First-principles data

With HISS, we obtain for an O vacancy near the interface of m-ZrO2(001) on a-SiO2 (1.9 Å from interface 2 in a-SiO2, coordinated by 2 Si) (remark: one site in one model; a metastable level in HSE06; the same calculation in HSE06 missed its lab check) a +1/0 transition energy with respect to the valence-band top of monoclinic ZrO2 of 1.70 eV.